monoclinic HfO2 in P21/c, C on O's site next to F on O's site
functional: hybrid DFT (HSE06)
remark: C_O–F_O(+5) may not be converged
metastable transition level above valence band (+6/+5): 1.34 eV
metastable transition level below conduction band (+6/+5): 4.35 eV

HfSiO4 in I41/amd, #141, nearest-neighbor H(i)–H(i) pair
functional: DFT (r2SCAN)
metastable transition level above valence band (+2/+1): 4.56 eV
metastable transition level above valence band (+1/0): 1.31 eV
metastable transition level above valence band (0/-1): 5.91 eV
metastable transition level above valence band (-1/-2): 3.35 eV

corundum (Al2O3), nearest-neighbor Ge(Al)–Hf(Al) pair
functional: DFT (r2SCAN)
remark: some electrons of Ge_Al–Hf_Al(-4) may be the host's own; Ge_Al–Hf_Al(-4) may not be converged; the host may rearrange around Ge_Al–Hf_Al(-4)
metastable transition level above valence band (-3/-4): 7.18 eV

InGaZnO4 in P2/m, #10, nearest-neighbor N(O)–V(Zn) pair, ordered alloy structure
functional: hybrid DFT (HSE06)
remark: the host may rearrange around N_O–v_Zn(0); N_O–v_Zn can rearrange into a lower defect
metastable transition level above valence band (0/-1): 2.96 eV
metastable transition level below conduction band (0/-1): 0.02 eV

wurtzite AlN, nearest-neighbor Ge(Al)–Zr(Al) pair
functional: PBE0
metastable transition level above valence band (+2/+1): 4.29 eV
metastable transition level above valence band (+1/0): 4.26 eV

wurtzite GaN in P63mc, Si on Ga's site next to interstitial H
functional: DFT (r2SCAN)
metastable transition level above valence band (+1/0): 0.84 eV

A-La2O3, V(La) defect
functional: PBE0
remark: the host may rearrange around v_La(-1)
metastable transition level above valence band (-1/-2): 2.47 eV

β-Ga2O3, nearest-neighbor Si(Ga)–O(i) pair
functional: DFT (r2SCAN)
metastable transition level above valence band (+1/0): 2.19 eV
metastable transition level above valence band (0/-1): 1.62 eV